DFT results

GaAlMg3S6 in R3m; r2SCAN meta-GGA (remark: doubtful); static k value 11.2
KRbBr2 in Fm-3m; DFT (PBEsol); static k value 8.6
Zn2Mg3Se5 in R-3m; DFT (PBEsol) (remark: doubtful); static k value 32.2
calcium nitride in P6_3/mmc; DFT (PBEsol); static k value 19.4
WBaS4 in I4_1/amd; r2SCAN meta-GGA; static k value 8.5
CaAsPN4 in Cc; r2SCAN meta-GGA; static k value 12.0
Cu2CaSeS in C2/m; DFT (PBEsol) (remark: doubtful); static k value 14.5
Sr2CN2O in R-3m; DFT (PBEsol); static k value 12.1
Sr2Ca2MgCdAs2Sb2 in Cm; DFT (PBEsol) (remark: doubtful); static k value 17.3
AlLiC in F-43m; DFT (PBEsol); static k value 12.5
Zn2Ag4Si2Se7S in P1; DFT (PBEsol) (remark: doubtful); static k value 10.7
SbP3 in R3; r2SCAN meta-GGA (remark: doubtful); static k value 19.0